Simulation summary

compound, symmetry, case, method, remark, magnetic moment per atom [μ_B/atom]
TbSF, #129, -, DFT (LDA), -, 2.00
MnNF, #31, at 2 GPa, DFT-PBEsol, doubtful: it relaxed to a cell whose proportions differ from the given one's by over 8%, 0.00
NdBiO2Te, P21/m, -, r2SCAN+SOC, -, 0.60
Ti4MoCu3, P4/mmm, -2.4% uniaxial strain along [100], DFT-r2SCAN, -, 0.29
Mn2Ga3, P-3m1, -1.2% biaxial strain in the (0001) plane, MS2, -, 0.70
MnAl, Pm-3m, "+1% biaxial strain in the (110) plane, other dimensions held", DFT-HSE06, -, 1.81
CrMnO2F2, #65, -, DFT-HSE06, -, 1.17
CeCoSi, #129, -, DFT (LDA), -, 0.31
Co2Pt2Ni, #44, -, TM, -, 1.01
Cd3MnS3Se, #38, "+2% biaxial strain in the (001) plane, other dimensions held", DFT-PBEsol, -, 0.62
C10H24N2NiO6, #5, at 1 GPa, rVV10, -, 0.05
manganese(II) telluride, #194, +1% biaxial strain in the (0001) plane, DFT-r2SCAN, -, 0.00
Ti2CrRu, Fm-3m, -, DFT-PBEsol, -, 0.35
Mn2NiIn3, #123, -, BLYP, -, 0.99
Ni5Co2Sn, #139, at 10 GPa, DFT-PBEsol, -, 0.60
NaMnAsO4, #82, spins up-up-down, DD-RSH-CAM, -, 0.24